C6H6BrN in No. 11, 1.5 GPa by rVV10 (remark: doubtful: two programs disagree under rVV10) -> mean electron mass 2.93 m_e
C2Cl4N3P in Cmcm, -3% uniaxial strain along [001] by r²SCAN+rVV10 (remark: doubtful) -> mean electron mass 3.27 m_e
La2Si2O7 in No. 12 by HSE -> mean electron mass 0.58 m_e
Ag3AsSe3 in No. 161, -0.75% biaxial strain parallel to (0001) by mBJ -> mean electron mass 0.45 m_e
HfPt2S6 in No. 12 by GLLB-SC -> mean electron mass 0.62 m_e
Ga2TeS in No. 160, uniaxial strain ε = -2% along [1-100] by rev-vdW-DF2 -> mean electron mass 0.16 m_e
MgPb4SSe4 in No. 87, +1% biaxial strain in (001), no Poisson relaxation by GGA-PBEsol -> mean electron mass 0.19 m_e
C2H4N4 in P21/c by optB88-vdW (remark: doubtful) -> mean electron mass 1.47 m_e
SrMoTeO6 in No. 149 by r²SCAN -> mean electron mass 2.11 m_e
LaAuO2 in Pnnm, +1.5% biaxial strain in the (010) plane by HLE17 (remark: doubtful) -> mean electron mass 8.59 m_e
Nb2SbO7F in No. 65, -3% biaxial strain parallel to (001) by mBJ -> mean electron mass 0.86 m_e
α-rhombohedral B, uniaxial strain ε = +0.8% along [11-20] by HSE (remark: doubtful: two programs disagree under PBEsol) -> mean electron mass 1.17 m_e; vs experiment: unstrained B (β-rhombohedral, R-3m): electron mass 4.5 m_e
CaSb2O4 in I4/mmm, on the lattice of CaIn2O4 by TASK -> mean electron mass 0.36 m_e
Cd2SnO4 in Fddd by LDA -> mean electron mass 0.13 m_e; vs experiment: Cd2SnO4 (phase not stated): electron mass 0.34 m_e (film, 298 K, degenerate n-type, sputtered, method of four coefficients)
InSbSSe2 in P3m1, +1% uniaxial strain along [11-20] by LDA -> mean electron mass 0.18 m_e
GaNbO4 in No. 12, +3% biaxial strain parallel to (001) by GGA-PBEsol (remark: doubtful) -> mean electron mass 2.09 m_e